Simulation summary

Formula; Symmetry; System; experiment; Functional; Result
triclinic F12H12HfO4Ta; P-1, no. 2; -; -; r2SCAN+rVV10; "mass density 3.68 g cm⁻³; E_compound − E_competing phases 77 meV per atom; E_coh 4.30 eV/atom"
Sc4InN3; P63/mmc; -; -; PBEsol; "mass density 5.03 g cm⁻³; E_compound − E_competing phases -6 meV per atom; N(EF) 0.23 per eV per atom"
Pt3CuAl; Cmcm; -; -; r2SCAN; "mass density 15.96 g cm⁻³; E_compound − E_competing phases 12 meV per atom; E_coh 5.53 eV/atom; N(EF) 0.38 per eV per atom"
rhombohedral InS6Sc3; R3, no. 146; -; -; r2SCAN; "mass density 3.42 g cm⁻³; E_compound − E_competing phases 45 meV per atom; E_coh 5.02 eV/atom"
monoclinic Co3Fe8O16Zn; Cm, no. 8; -; -; r2SCAN+U; "mass density 5.27 g cm⁻³; E_compound − E_competing phases 4 meV per atom"
V2Mn3Ga; P-3m1; -; -; r2SCAN; "mass density 6.89 g cm⁻³; E_compound − E_competing phases -13 meV per atom; E_coh 3.94 eV/atom; N(EF) 0.50 per eV per atom"
Hf4PdCu; P4/mmm; -; -; r2SCAN; "mass density 12.93 g cm⁻³; E_compound − E_competing phases 6 meV per atom; E_coh 5.90 eV/atom; N(EF) 0.59 per eV per atom"
defect chalcopyrite Ga2HgSe4; -; -; density 6.18 g/cm³ (defect chalcopyrite); r2SCAN; "mass density 5.95 g cm⁻³; E_compound − E_competing phases -31 meV per atom; E_coh 2.93 eV/atom"
tetragonal NdO4V; I4_1/amd, no. 141; -; -; HSE06; "mass density 4.96 g cm⁻³; E_compound − E_competing phases -258 meV per atom"
orthorhombic NbSSe; Pnnm, no. 58; -; -; r2SCAN+rVV10; "mass density 5.38 g cm⁻³; E_compound − E_competing phases 8 meV per atom; E_coh 5.30 eV/atom; N(EF) 0.42 per eV per atom"
lead vanadate fluorapatite (FO12Pb5V3); -; -; -; r2SCAN; "mass density 6.95 g cm⁻³; E_compound − E_competing phases -15 meV per atom; E_coh 5.13 eV/atom"
cubic BiInLi2; Fm-3m, no. 225; -; -; r2SCAN+rVV10; "mass density 6.46 g cm⁻³; E_compound − E_competing phases 33 meV per atom; E_coh 2.50 eV/atom; N(EF) 0.05 per eV per atom"
monoclinic CKO3Tl; C2/c, no. 15; -; -; r2SCAN+rVV10; "mass density 5.32 g cm⁻³; E_compound − E_competing phases 8 meV per atom; E_coh 4.83 eV/atom"
G-phase Ge7Ni16Ti6; -; -; -; r2SCAN; "mass density 8.01 g cm⁻³; E_compound − E_competing phases 30 meV per atom; E_coh 4.97 eV/atom; N(EF) 0.59 per eV per atom"
orthorhombic Cu2In2S5Zn; C222_1, no. 20; -; -; r2SCAN+rVV10; "mass density 4.69 g cm⁻³; E_compound − E_competing phases 3 meV per atom; E_coh 3.75 eV/atom"
monoclinic Nb2Te6Zr; C2/m, no. 12; -; -; r2SCAN+D4; "mass density 6.75 g cm⁻³; E_compound − E_competing phases 58 meV per atom; N(EF) 0.24 per eV per atom"
orthorhombic Ni3O4; Cmmm, no. 65; -; -; r2SCAN+U+rVV10; "mass density 5.81 g cm⁻³; E_compound − E_competing phases 18 meV per atom"
monoclinic CrF4Rb; C2/c, no. 15; -; -; r2SCAN+U; "mass density 4.00 g cm⁻³; E_compound − E_competing phases 1 meV per atom"
Ni7PtSi8; P-1; -; -; PBEsol; "mass density 7.05 g cm⁻³; E_compound − E_competing phases 6 meV per atom; N(EF) 0.27 per eV per atom"
tetragonal CuPdV3; P4/nmm, no. 129; -; -; r2SCAN; "mass density 8.02 g cm⁻³; E_compound − E_competing phases 3 meV per atom; E_coh 4.53 eV/atom; N(EF) 0.73 per eV per atom"
orthorhombic perovskite NdO3Sc; -; -; density 6.122 g/cm³ (perovskite, from unit-cell volume); r2SCAN; "mass density 6.08 g cm⁻³; E_compound − E_competing phases -47 meV per atom"
Bi2Fe2Al2O9; Pbam; -; -; r2SCAN; "mass density 6.22 g cm⁻³; E_compound − E_competing phases 32 meV per atom; E_coh 5.17 eV/atom"
monoclinic CuHgInTe3; Cm, no. 8; -; -; r2SCAN; "mass density 6.60 g cm⁻³; E_compound − E_competing phases 4 meV per atom; E_coh 2.57 eV/atom; N(EF) 0.00 per eV per atom"
triclinic ClN36Y30Zr6; P1, no. 1; spin polarization neglected; -; r2SCAN; "mass density 5.96 g cm⁻³; E_coh 6.42 eV/atom; N(EF) 0.123 per eV per atom"